We ran HSE on a La-on-Al substitution in monoclinic Al7N8Sc (space group Cm, no. 8) (alloy with ordered site occupancy, 2a crystallographic site with 4 adjacent nitrogen atoms, 1.91 Å away on average) and found that its most positive stable charge state is 1 e.
When B at an interstitial site in monoclinic Al3N4Y (space group Cm, no. 8) (ordered alloy) is calculated with HSE (remark: a lower state may be missing; the guest may have taken a host atom's site; this method missed its lab check), the most positive stable charge state is 3 e.
We ran r²SCAN+rVV10 with HSE06 band edges on Mo at an interstitial site in wurtzite CdS (space group P63mc, no. 186) (remark: a lower state may be missing; a further charge may be stable) and found that its most positive stable charge state is 3 e and its q_min (lowest stable charge state) is 0.00 e.
We ran DD-RSH-CAM on Mg at an interstitial site in 4H-CSi (remark: a further charge may be stable; a lower state may be missing; this method missed its lab check) and found that its most positive stable charge state is 2 e and its q_min (lowest stable charge state) is 0.00 e.
We ran r²SCAN+rVV10 with HSE06 band edges on Al on Mo's site in 2H-MoS2 (space group P63/mmc) (remark: this method missed its lab check) and found that its most positive stable charge state is 0.00 e.
We ran HSE on a F-on-O substitution in rhombohedral GaInO4Zn (space group R3m, no. 160) (3a site, nearest neighbours 1 Ga + 3 Zn, d_avg = 1.98 Å) (remark: a further charge may be stable; this method missed its lab check) and found that its most positive stable charge state is 1 e and its q_min (lowest stable charge state) is 0.00 e.
We ran r²SCAN with HSE06 band edges on a N-on-C substitution in monoclinic B4C (space group Cm, no. 8) (Wyckoff 2a site, 4-fold coordinated by B, mean neighbour distance 1.56 Å) (remark: this method missed its lab check) and found that its most positive stable charge state is 1 e and its q_min (lowest stable charge state) is -1 e.
When a H-on-Te substitution in α-As2Te3 (Wyckoff position 4i, 3-fold coordinated by As, average bond length 2.80 Å) is calculated with DD-RSH-CAM (remark: a lower state may be missing; a charge may not be stable; a further charge may be stable; this method missed its lab check), the most positive stable charge state is 1 e and the q_min (lowest stable charge state) is -1 e.
When an Er-on-Zr substitution in ferroelectric orthorhombic O2Zr is calculated with DD-RSH-CAM (remark: this method missed its lab check), the most positive stable charge state is 1 e and the q_min (lowest stable charge state) is -1 e.
When a vanadium-on-Sb substitution in rhombohedral Sb2Te3 is calculated with DD-RSH-CAM (remark: a further charge may be stable; this method missed its lab check), the most positive stable charge state is 0.00 e and the q_min (lowest stable charge state) is -1 e.
We ran r²SCAN with HSE06 band edges on a Ru-on-Al substitution in wurtzite AlN (space group P63mc, no. 186) and found that its most positive stable charge state is 3 e.
When C_Se point defect in unsupported puckered 2D SnSe is calculated with dielectric-dependent range-separated hybrid r²SCAN, the maximum stable charge state is 2 e and the q_min (stable charge states) is -2 e.
We ran r²SCAN with HSE06 band edges on a substitutional Zr impurity in diamond cubic Si (space group Fd-3m, no. 227) (remark: a charge may not be stable) and found that its most positive stable charge state is 2 e.
We ran r²SCAN+rVV10 with HSE06 band edges on Bi on Te's site in 2H-MoTe2 (space group P63/mmc) (remark: this method missed its lab check) and found that its most positive stable charge state is 0.00 e and its q_min (lowest stable charge state) is -1 e.
When a Zr-on-Ga substitution in alpha-Ga2O3 (space group R-3c, no. 167) is calculated with HSE (remark: this method missed its lab check), the most positive stable charge state is 1 e and the q_min (lowest stable charge state) is 0.00 e.
We ran HSE on interstitial Pd in alpha-Al2O3 (space group R-3c) (remark: a further charge may be stable; a lower state may be missing; the guest may have taken a host atom's site; this method missed its lab check) and found that its most positive stable charge state is 4 e.
When Ba on Si's site in beta-Si3N4 (space group P63/m) is calculated with HSE (remark: a further charge may be stable), the most positive stable charge state is 0.00 e and the q_min (lowest stable charge state) is -2 e.
When Sb on Cd's site in wurtzite CdSe (space group P63mc) is calculated with r²SCAN+rVV10 with HSE06 band edges (remark: a further charge may be stable; a charge may not be stable), the most positive stable charge state is 2 e.
When interstitial Na in monoclinic HfO2 (space group P21/c) is calculated with r²SCAN with HSE06 band edges (remark: a lower state may be missing; a further charge may be stable), the most positive stable charge state is 1 e and the q_min (lowest stable charge state) is 0.00 e.
We ran DD-RSH-CAM on Cl at an interstitial site in zinc-blende AsIn (remark: a lower state may be missing; this method missed its lab check) and found that its most positive stable charge state is 1 e and its q_min (lowest stable charge state) is 0.00 e.
We ran DD-RSH-CAM on Ni at an interstitial site in rock-salt MgO (remark: a lower state may be missing; a further charge may be stable; the carriers may be the host's own; a charge may not be stable; this method missed its lab check) and found that its most positive stable charge state is 4 e.
When Mg at an interstitial site in orthorhombic N2OSi2 (space group Cmc21, no. 36) is calculated with HSE (remark: a lower state may be missing; the carriers may be the host's own; a further charge may be stable; this method missed its lab check), the most positive stable charge state is 2 e and the q_min (lowest stable charge state) is 0.00 e.
When a substitutional Ir impurity in cubic C (space group Fd-3m, no. 227) is calculated with DD-RSH-CAM, the most positive stable charge state is 1 e and the q_min (lowest stable charge state) is -1 e.
We ran r²SCAN with HSE06 band edges on an As-on-O substitution in cassiterite (O2Sn) (remark: a further charge may be stable; this method missed its lab check) and found that its most positive stable charge state is 5 e.
When a Ti-on-Ga substitution in zinc-blende GaP is calculated with r²SCAN with HSE06 band edges (remark: this method missed its lab check), the most positive stable charge state is 1 e and the q_min (lowest stable charge state) is -1 e.
We ran DD-RSH-CAM on interstitial Cu in zinc-blende InSb (space group F-43m) (remark: a lower state may be missing; this method missed its lab check) and found that its most positive stable charge state is 1 e and its q_min (lowest stable charge state) is 0.00 e.
When Pd on Y's site in cubic Y2O3 (space group Ia-3) (on the 8a site with 6 O neighbours at a mean 2.28 Å) is calculated with DD-RSH-CAM (remark: a further charge may be stable), the most positive stable charge state is 1 e and the q_min (lowest stable charge state) is -3 e.
When Si on As's site in zinc-blende AlAs (space group F-43m) is calculated with HSE (remark: a further charge may be stable; not checked against measurements), the most positive stable charge state is 0.00 e and the q_min (lowest stable charge state) is -1 e.
We ran DD-RSH-CAM on interstitial P in HfZrO4 (space group P-1) (an ordered alloy) (remark: a lower state may be missing; this method missed its lab check) and found that its most positive stable charge state is 5 e and its q_min (lowest stable charge state) is -3 e.
We ran DD-RSH-CAM on interstitial Al in h-BN (space group P63/mmc) (remark: a lower state may be missing; a further charge may be stable; this method missed its lab check) and found that its most positive stable charge state is 3 e and its q_min (lowest stable charge state) is -1 e.
When a Si-on-Pb substitution in rhombohedral O6Pb2TiZr (space group R3m, no. 160) (Wyckoff 3a site, 9-fold coordinated by O, mean neighbour distance 2.77 Å) is calculated with DD-RSH-CAM, the most positive stable charge state is 2 e and the q_min (lowest stable charge state) is 0.00 e.
When P at an interstitial site in tetragonal HfO4Si (space group I41/amd, no. 141) is calculated with HSE (remark: a lower state may be missing; a further charge may be stable; this method missed its lab check), the most positive stable charge state is 5 e.